Computed values

Compound & Space group & System & Functional & Remark & Result & measured \\
\hline
L11 NiCu & - & (10$\bar{1}$0) face, 4.3 Å thick film & vdW-DF-C09 & - & density of states within about 0.2 eV of the Fermi energy 1.369 states/eV per atom & - \\
Hf$_3$Ti$_3$C$_2$N$_4$ & Cm & neutral point defect V$_\text{C}$ (next to 2 Hf and 4 Ti), 36 atoms per supercell & r²SCAN & - & mean radial displacement of the defect's first coordination shell (positive outward) 0.137 Å; max. displacement of host atoms 0.222 Å & - \\
Mg$_2$CdZnTe$_4$ & P3m1 & neutral point defect V$_\text{Te}$ (next to 4 Mg), 32-atom simulation cell, with respect to the elemental phases & WC & doubtful: it includes the strain energy of another functional's geometry & E$_f$ 3.28 eV & - \\
Ti$_2$Ga & P6$_3$/mmc & - & GGA-PBEsol & - & density of states within about 0.4 eV of the Fermi energy 1.053 states/eV per atom & - \\
TaNbC & P3m1 & (11$\bar{2}$0) face, 7.8 Å thick film & r²SCAN & - & specific surface energy 3.42 J m-2 & - \\
BiSbTe$_3$ & R3m & ultrathin sheet, layer count 2 & r²SCAN+rVV10 & doubtful & electron affinity 4.43 eV & - \\
ScH$_2$Cl & P6/mmm & (11$\bar{2}$0) face, 5.4 Å thick film & GGA-PBE & - & slab thickness between the outermost nuclei 4.497 Å; shortest interatomic distance d$_{min}$ 1.907 Å & - \\
Zn5S4Te & I-4m2 & - & Stillinger-Weber (force field) & - & mean atomic volume 21.7 Å³/atom & - \\
WMoSe4 & Cc & sheet, 1 layer & HSE06@PBE & - & IP 5.33 eV & - \\
Ag$_2$Au$_3$In$_5$ & Pm & - & GGA-PBEsol & - & mean atomic volume 21.0 Å³/atom & - \\
zinc-blende HfC & F-43m & (110) surface, 7.1 Å film & PET-OMAD-S+D3(BJ) (machine-learned potential) & - & specific surface energy 2.42 J m-2 & HfC (phase not stated): mean surface energy = 1.825 J/m² (1773 K, multiphase equilibrium) \\
SrCd$_2$As$_2$ & P$\bar{3}$m1 & neutral point defect V$_\text{Cd}$, (0001) biaxial strain ε = +1.2% (indexed on the ordered crystal's axes), 30 atoms per cell, elemental reference states & SevenNet-l3i5 (machine-learned potential) & - & E$_f$ 1.30 eV & - \\
Si2GeC & P-4m2 & - & GGA-PBEsol & - & density of states within about 0.4 eV of the Fermi energy 0.193 states/eV per atom & - \\
tetragonal SrTiO3 & I4/mcm & (100) surface, 5.6 Å film & GGA-PBE & - & electron affinity 2.40 eV & SrTiO3 (perovskite, Pm-3m): electron affinity = 4.1 eV \\
C54 TiSi$_2$ & - & (001) face, 8.6 Å thick film & PET-MAD-S 1.6 (machine-learned potential) & - & specific surface energy 1.96 J m-2 & - \\
SnGe$_2$ & P3m1 & - & MACE-MPA-0 (machine-learned potential) & - & ΔE$_f$ 0.04 eV per atom & - \\
CoAl$_3$ & P4/mmm & neutral point defect V$_\text{Co}$, 32-atom supercell, Co-rich conditions & LDA & - & E$_f$ 1.46 eV & - \\
LiMgN & Pnma & (001) face, 10.0 Å thick film & GGA-PBEsol & - & ⟨d$_{NN}$⟩ 2.010 Å; slab thickness between the outermost nuclei 9.311 Å; shortest interatomic distance d$_{min}$ 1.797 Å & - \\
ZnSiO$_3$ & Imm2 & point defect P$_\text{O}$ (site 3 of 4), 1 out of 30 & r²SCAN+D3(BJ) & - & total spin moment m$_s$ of the cell 1 μ_B; largest local magnetic moment (spin contribution) 0.292 μ_B & - \\
W$_3$Ge$_2$Si$_4$ & Fmm2 & - & LDA & - & density of states within about 0.4 eV of the Fermi energy 0.178 states/eV per atom & - \\
chalcopyrite CuGaSe2 & I-42d & (110) surface, 10.1 Å film & rSCAN & - & calculated bandgap energy 1.15 eV & bulk CuGaSe2 (I-42d): band gap = 1.63 eV \\
B1 ScN & - & neutral point defect V$_\text{N}$, 32-atom supercell, N-rich conditions & SevenNet-0 (machine-learned potential) & - & E$_f$ 3.48 eV & - \\
ZrSnS4 & P2/m & sheet, 2 layers & PBE+D3(BJ) & - & energy of cleavage 0.37 J m-2 & - \\
W2MoGe2Si4 & Fmm2 & neutral Si vacancy (next to 2 Ge, 3 Mo, 3 Si and 2 W), 27-atom cell & r²SCAN & - & mean radial displacement of the defect's first coordination shell (positive outward) 0.007 Å; max. displacement of host atoms 0.127 Å & - \\
AlBAsSb & R3m & (11-20) surface, 7.8 Å film & r²SCAN+D3(BJ) & doubtful: it includes the strain energy of another functional's geometry & specific surface energy 1.00 J m-2 & - \\
TiSe & - & (001) slab, with a thickness of about 9 Å & r²SCAN & - & density of states within about 0.2 eV of the Fermi energy 1.015 states/eV per atom & - \\
In$_3$GaO$_6$ & R3 & neutral point defect In$_\text{i}$, 40 atoms per supercell & revPBE & - & calculated largest energy gap near the Fermi level 0.948 eV; calculated ε(lowest unoccupied) − ε(highest occupied) 0.000 eV & - \\
RhIrO4 & Cmmm & - & GGA-PBE & - & cell parameter a 6.387 Å; b-axis lattice constant 6.447 Å; lattice parameter c 3.151 Å & - \\
PdSe & P6$_3$/mmc & (11$\bar{2}$0) face, 7.6 Å thick film & GGA-PBEsol & - & density of states within about 0.2 eV of the Fermi energy 0.573 states/eV per atom & - \\
In$_2$ScN$_3$ & Cmc2$_1$ & neutral point defect V$_\text{N}$ (site 1 of 3), 24-atom simulation cell, with respect to the elemental phases & r²SCAN & doubtful: it includes the strain energy of another functional's geometry & E$_f$ 2.72 eV & - \\
Ge$_3$Si$_3$C$_2$ & P3m1 & point defect Al$_\text{Ge}$ (next to 1 Ge and 3 Si), 1 out of 12 & GGA-PBE & - & density of states within about 0.4 eV of the Fermi energy 0.166 states/eV per atom & - \\
NaYAsBr & R3m & (11-20) surface, 8.2 Å film & LDA & - & specific surface energy 0.78 J m-2 & - \\